First-principles data

At the r2SCAN+rVV10 level, Tl2(SeO3)3 (P21/c) shows an electrons per atom (filled shells, O 2p) of 4.8 and a band centre from the valence band top (filled shells, O 2p) of -2.40 eV.
At the r2SCAN+rVV10 level, TiS3 (Cmcm) shows a mean Bader basin volume (Ti) of 8.8 Å³ and a mean Bader basin volume (S) of 22.2 Å³.
At the r2SCAN meta-GGA level, Sn6Au2Ag (C2/m) shows a resistivity times mean free path along worst axis of 29.7 ×10⁻¹⁶ Ω m².
At the r2SCAN+rVV10 level, La8PdAs3Te4 (R-3m) shows a magnetisation of 0.041 T and a spin polarisation at Fermi level of -15 %.